{"compound": "monoclinic LiFeBr₂I₂", "space_group": "C2", "system": "+1.5% biaxial strain parallel to (001), zero out-of-plane strain", "method": "HSEsol", "mean electron mass [electron masses]": 8.03}
{"compound": "W3MoS8", "space_group": "Imm2", "system": "at 2 GPa", "method": "GFN1-xTB (tight binding)", "remark": "doubtful", "mean electron mass [electron masses]": 1.01}
{"compound": "hexagonal strontium nickelate", "space_group": "P6₃/mmc", "system": "+2.4% biaxial strain parallel to (112̄0), zero out-of-plane strain", "method": "AM05", "remark": "doubtful", "mean electron mass [electron masses]": 1.33}
{"compound": "monoclinic ordered NbReS₃.₅Te₀.₅", "space_group": "Pm", "system": "+0.5% [010] uniaxial strain", "method": "HLE17", "mean electron mass [electron masses]": 6.57}